* Y12In3Al [P4/mmm]: GGA-PBEsol electronic density of states near the Fermi level (within about 0.4 eV) 1.151 states/eV per atom
* ScCo2ZnGe2 [P-3m1], Mg_Zn, 1 in 6: r2SCAN+rVV10 electronic density of states near the Fermi level (within about 0.4 eV) 0.610 states/eV per atom